## single niobium adatom at a close-packed step of Ta(110)
transition-state theory on RPBE with PBEsol's prefactor results
remark: the same calculation in r2SCAN+rVV10 missed its lab check on barriers
step-down hop rate per path at 25 °C: 2.2e-18 s⁻¹
step-down hop rate per path at 100 °C: 2.6e-12 s⁻¹
step-down hop rate per path at 250 °C: 2.3e-05 s⁻¹
step-down hop rate per path at 400 °C: 0.16 s⁻¹

## interstitial oxygen near the 4H-SiC(11-20)/SiO2 interface, d = 7.4 Å into 4H-SiC (interface 2), q = 0: 1 C + 1 Si bonded, q = -2: 4 Si bonded
r²SCAN results
remark: one site in one model; the same calculation in HSE06 missed its lab check
ε(0/-2) − E_VBM, 4H-SiC: 2.14 eV

## CH2NH_ads → CHNH_ads + H_ads on aluminum-terminated Ni2Al3(10-11)
harmonic transition-state theory on r²SCAN+rVV10//rev-vdW-DF2 results
remark: the same calculation in rev-vdW-DF2 missed its lab check on barriers
decadic logarithm of the forward rate coefficient in s⁻¹ at 200 °C: 6.1
decadic logarithm of the forward rate coefficient in s⁻¹ at 300 °C: 7.3
decadic logarithm of the forward rate coefficient in s⁻¹ at 400 °C: 8.2
log10 of the reverse rate constant in s⁻¹ at 300 °C, per site at unit coverages: 4.5
log₁₀ of the surface reaction probability per collision from the gas phase at 300 °C: 0.0

## substitutional defect Si_Ga in an unsupported GaTe sheet one monolayer thick
r²SCAN+rVV10 results
remark: a lower bound, as the guest's own compounds aren't counted; not checked against measurements
E^f(q = 0) at the Ga-rich limit, Si chemical potential set by bulk Si in the diamond structure: 1.94 eV
E^f(q = 0) at the Te-rich limit, Si chemical potential set by bulk Si in the diamond structure: 1.22 eV

## amorphous oxide of In and Ga in the atomic ratio 1:1, O atom (bonded to 1 In and 2 Ga; 3.11 Å from the defect) at an O vacancy (charge +2; the missing O was bonded to 1 In and 2 Ga; nearest metals Ga at 2.2 Å, Ga at 2.3 Å, In at 2.5 Å, Ga at 2.8 Å and Ga at 3.6 Å)
HSE06 on r²SCAN geometries results
remark: such values missed their lab check; a learned potential made the glass
oxygen-17 quadrupolar coupling C_Q: 4.34 MHz

## adsorbate-free InAs(110), reaction Si2Cl6 → SiCl3* + SiCl3* (dissociative adsorption; SiCl3 = trichlorosilyl), surface cell area 1.57 nm²
rev-vdW-DF2//r²SCAN+rVV10 results
remark: not checked against measurements
ΔE_ads before reaction (negative if bound): -0.69 eV
reaction energy from separated reactants to product: -1.20 eV

## tetragonal-phase (P4mm) PbTiO3 (001) capacitor with a SrO-ended SrRuO3(001) lower electrode and a SrO-ended SrVO3(001) upper electrode, shorted, 17 cation planes thick, ending in TiO2, cubic perovskite SrRuO3 and cubic perovskite SrVO3 strained to fit the film, abrupt single-domain model, polarized away from the top interface, reached by spontaneous reversal from the opposite polarity, planes counted from the interface that the polarization points away from
r²SCAN+rVV10 results
remark: not checked against measurements
N(EF) in cation plane 13: 0.0079 per eV per cation
N(EF) in cation plane 14: 0.0011 per eV per cation
N(EF) in cation plane 15: 0.16 per eV per cation
N(EF) in cation plane 16: 0.0033 per eV per cation
N(EF) in cation plane 17: 0.16 per eV per cation

## α-cristobalite SiO2(101) with a single-silanol density of 4.9 nm⁻², band of the bend of CH bonded to two C and Ru (mixed with the C-C stretch of CH bonded to two C and Ru; the 3rd highest in wavenumber of 6 such; 2 modes per cell) at the reacting site before the step O-Ru(C5H5)(CO)2* + H2O → O-Ru(OH)(CO)2* + CpH (earlier: RuCpEt(CO)2 binds at O-H and loses Et as C2H6), 1.6 nm² supercell
r²SCAN+rVV10 results
remark: not checked against measurements
IR intensity per cell with the field normal to the surface: 4.3 km/mol

## clean surface of Al2O3 in the amorphous phase, O atom (bonded to C) of intact adsorbed CO, adsorption density 0.90 nm⁻²
HSE06 ΔSCF on r²SCAN+rVV10 geometries results
remark: not checked against measurements; one small patch, and a learned potential made the glass; less sure, as electrons probably drifted into a level that the hole pulls down
O 1s XPS chemical shift referenced to the O atom bonded to C in the free CO molecule: -0.68 eV

## clean (110) surface of InP, F atom (bonded to C; one of 6 alike) of intact adsorbed hexafluoroacetylacetone (enol), adsorption density 0.68 nm⁻²
PBEsol ΔSCF on r²SCAN+rVV10 geometries results
remark: not checked against measurements
core-level F 1s binding-energy shift relative to F bonded to C in gaseous Hhfac, a mean over 6 such atoms: -1.88 eV

## Mn replacing Ru at the coincidence interface of RuAl(110) with O-terminated α-quartz SiO2(0001), most energetically favourable site, 1 impurity atom per 1.26 nm², cell matching 10:6, misorientation 0°, strain on SiO2 1.1%/-1%
r²SCAN results
remark: an idealized interface, with no sites tried inside the SiO2; the partner has distorted; the host has moments that may be an artifact; the interface was relaxed in a higher electronic state
shortest Mn-O distance from the solute: 2.04 angstrom
shortest Mn-Al distance from the solute: 2.61 angstrom
shortest Mn-Ru distance from the solute: 2.66 angstrom
Bader charge of the Mn solute: 0.86 e
atomic magnetic moment of the Mn solute, Hirshfeld partitioning: 4.19 Bohr magnetons
volume of the Voronoi polyhedron around the Mn solute: 15.2 Å3

## wurtzite GaN, B–Cd defect pair (BGa–CdGa), lowest-energy configuration for each charge state
DD-r²SCAN results
remark: not checked against measurements
relaxation volume for q = -1, EF at the VBM: -4.6 Å3
relaxation volume for q = -1, EF at the CBM: -10.6 Å3
slope of defect formation energy vs. (001) biaxial tensile strain, charge state -1, Fermi level at VBM: 108 meV/%
strain derivative of the defect formation energy for uniaxial stress along [100] (tensile strain positive), charge state -1, EF at the VBM, minimum over defect orientations: 12 meV/%
formation energy change per unit tensile strain under [100] uniaxial stress, highest value over orientations, q = -1, EF at the valence band maximum: 51 meV/%

## Σ13 (31-40) twin boundary in WC-type TaN
PBEsol + spin-orbit coupling + Landauer transport results
remark: the same calculation in r2SCAN missed its lab check on pure metals' clean boundaries; a lower structure may exist; sensitive to the cell, as the crystal has few channels; may not be converged
areal resistance: 874 fΩ m²
average probability of electron reflection: 93.8 %
ballistic Landauer conductance per unit area: 0.001074 ×10¹⁵ S/m²

## interstitial O near the interface of Al2O3 on cation-terminated In0.5Ga0.5As(001), 0.7 Å into the In0.5Ga0.5As from interface 2, the lower cation-terminated (001) face of In0.5Ga0.5As against Al2O3, bonded to 1 As + 1 In at charge +2, bonded to 1 Al + 1 Ga + 1 In at charge -2
HISS results
remark: one site in one model; a metastable level in HSE06; includes a wider rearrangement of the stack; the defect moves or rebonds away from this site; not converged with the cell's size; a charge may be bound only by the small cell; its depth differs with its charge; the same calculation in HSE06 missed its lab check
-1/-2 trap level above the In0.5Ga0.5As valence band edge: 0.27 eV

## amorphous oxide of Ga and Zn in the atomic ratio 1:5, O atom (bonded to 1 Ga and 2 Zn; 3.50 Å from the defect) at an O vacancy (charge +2; the missing O was bonded to 2 Ga and 1 Zn; nearest metals Ga at 2.1 Å, Zn at 2.6 Å, Zn at 3.0 Å, Ga at 3.3 Å and Zn at 3.4 Å)
LAK on r²SCAN geometries results
remark: such values missed their lab check; a learned potential made the glass
oxygen-17 quadrupolar coupling C_Q: 5.03 MHz

## amorphous oxide of In and Ga in the atomic ratio 3:1, O atom (neighbours Ga at 1.86 Å (which has 5 O), In at 2.15 Å (6 O), In at 2.15 Å (6 O), In at 2.27 Å (6 O)), pristine, quenched model 6, 1 eV broadening, energies calibrated against the measured ZnO peak
r²SCAN with half a core hole results
remark: not checked against measurements; a learned potential made the glass
cross section at the 1st of 3 maxima in the O K-edge NEXAFS spectrum: 1.23 Mb
X-ray absorption cross-section σ at the 2nd of 3 O K-edge peaks: 0.95 Mb
O K-edge NEXAFS cross section at the 3rd of 3 maxima: 0.95 Mb